Simulation summary

PBEsol+D3 run on In3PAsSb(010) surface (Cm), film thickness 8.7 Å finished: VBM depth below vacuum = 4.91 eV